Bi2AuK2Rb3 (R-3m, #166) by HSE → lattice parameter a 6.197 Å, unit-cell parameter c 29.84 Å
Pd7Pt3 (P-1, #2), In incorporated on the Pd sublattice (site 1 of 4), 1/21 substitution by r²SCAN → lattice parameter a 3.916 Å, b 5.558 Å, unit-cell parameter c 7.351 Å, mean dopant–neighbour distance over the 12 closest atoms 2.789 Å, relative change in volume per atom 0.892 %